crystal; space group; functional; remark; top zone-centre optical mode [cm-1]
Rh₈Pt; I4/mmm; SevenNet-0 (machine-learned potential); without LO-TO splitting; 212
Co₄Ni₅; I4/mmm; PBEsol; without LO-TO splitting; 288
Cd₂Hg₃S₃Se₂; Imm2; Stillinger-Weber (force field); without LO-TO splitting; 355
Mg₅S₄Se; I4/mmm; PBEsol; without LO-TO splitting; 349
Hg₃Zn₂Se₂Te₃; Cm; PBEsol; without LO-TO splitting; 199
RbO₄Br; Pnma; MACE-MPA-0 (machine-learned potential); without LO-TO splitting; 866
CaAuCuGe₂; I4̄m2; PBEsol; without LO-TO splitting; 250
IrRh₂In₃; Cmmm; PET-OMat-S (machine-learned potential); without LO-TO splitting; 185
K₃CrH₆; Fm3̄m; MACE-MPA-0 (machine-learned potential); without LO-TO splitting; 1618
TiWP2; P-3m1; PBEsol; without LO-TO splitting; 428
Ni₂ZrGe₂; I4/mmm; PET-OMat-S (machine-learned potential); without LO-TO splitting; 294
InAu2SbBi2; R3m; PET-OMat-S (machine-learned potential); without LO-TO splitting; 116
RuIr₄; R3̄m; PET-OMAD-S (machine-learned potential); without LO-TO splitting; 223
NiCu6; C2/m; MACE-MPA-0 (machine-learned potential); without LO-TO splitting; 238
Pd5Al2; C2/c; PBEsol; without LO-TO splitting; 314
LaPtPdIn; R3m; PBEsol; without LO-TO splitting; 178